First-principles data

With DFT-r2SCAN, we obtain for fcc cesium a DOS near E_F (about ±0.2 eV) of 1.159 states/eV per atom, a mean Fermi velocity ⟨v_F⟩ of 6.188 10⁵ m/s and a structural energy difference ΔE relative to the bcc phase of 3.26 meV per atom. With DFT (LDA), we obtain for NiPdCoMn (Pmm2, #25) a DOS near E_F (about ±0.2 eV) of 1.579 states/eV per atom, a mean Fermi velocity ⟨v_F⟩ of 1.689 10⁵ m/s, a near-E_F spin polarization of 2.78 % and a maximum spin magnetic moment on a single atom of 2.611 μB.